DFT results

1. 4H-silicon carbide (space group P6_3mc), Cl(C)-B(C) associate, 4H polytype, charge state 0, first C site: 4 Si neighbours at 1.88–1.90 Å, second C site: 4 Si neighbours at 1.89 Å: r2SCAN meta-GGA (remark: such values missed their lab check; the frozen core may make Si's shifts 10 to 20% too large) initial-state Si 2p core-level shift ΔE_B with respect to the perfect crystal for the atom at 1.4 Å from the defect centre 0.20 eV, initial-state Si 2p core-level shift ΔE_B with respect to the perfect crystal for the atom at 2.3 Å from the defect centre 0.99 eV, initial-state Si 2p BE shift vs. the perfect crystal (avg. of 2 atoms, 2.5 Å from defect center) -0.49 eV, Si 2p binding energy shift from the defect-free crystal in the initial-state approximation, for one atom 3.3 Å from the defect centre (lower value of 2 site types at this distance) -0.46 eV, Si 2p BE(defective) − BE(pristine), initial state only, single atom, higher-valued of 2 kinds of site at 3.3 Å from the defect centre 1.00 eV, initial-state Si 2p core-level shift ΔE_B with respect to the perfect crystal for the atom at 3.7 Å from the defect centre -0.59 eV